- glassy Te0.477Ge0.29Se0.143Si0.09: HSE (remark: a learned potential made the glass) theoretical electronic band gap ignoring tail states 1.471 eV
- glassy Zr0.52Hf0.25La0.23O1.89: r2SCAN+rVV10 (remark: a learned potential made the glass; this method failed its lab check; its conductivities tend to be low) κAF(600 K) 0.989 W/(m K)
- glassy Te-Sb (20 at.% Sb, balance Te): r2SCAN with HSE06's shift (remark: a learned potential made the glass) n at 1550 nm 5.204
- glassy Ta0.7Ti0.3O2.35: r2SCAN+rVV10 (remark: a learned potential made the glass; this method failed its lab check; its conductivities tend to be low) AF thermal conductivity at room temperature 0.741 W/(m K), 300 K thermal diffusivity 0.322 mm²/s
- glassy InGaZnOx (In:Ga:Zn = 39:35:26): r2SCAN+rVV10 (remark: a learned potential made the glass) volumetric mass density 6.09 g/cm³
- amorphous Sb17Te51Se32: r2SCAN+rVV10 (remark: a learned potential made the glass) constant-volume specific heat (harmonic approximation, 500 K) 0.222 kJ/(kg K), constant-volume specific heat (harmonic approximation, 600 K) 0.223 kJ/(kg K)
- glassy silicon aluminum scandium oxynitride (Si0.46Al0.38Sc0.16O1.195N0.357): a learned potential density (d) 2.890 g/cm³, total atomic number density 81.508 atoms/nm³, average coordination number of the cations 4.387
- glassy Se0.32As0.28Ge0.23S0.17: r2SCAN+rVV10 (remark: a learned potential made the glass) volumetric mass density 4.01 g/cm³
- glassy Hf0.51Al0.26Ti0.23O1.87: r2SCAN+rVV10 (remark: a learned potential made the glass) electronic dielectric constant 4.22, relative permittivity εr (static) 17.6
- glassy Sb0.34Se0.24Te0.23Ge0.19: r2SCAN with HSE06's shift (remark: a learned potential made the glass; this method failed a lab check: Tauc gap, between like materials) theoretical Tauc bandgap Eg 0.666 eV
- amorphous As32Ge31Te37: r2SCAN+rVV10 (remark: a learned potential made the glass) volumetric mass density 5.23 g/cm³
- glassy O-Hf (33.3 at.% Hf, balance O), substitutional Tl impurity at the Hf site: HSE (remark: this method missed its lab check; a learned potential made the glass; only 3 of 6 sites gave a value) standard deviation over sites of the vertical charge transition level above the VBM, charge 0 to -1 0.24 eV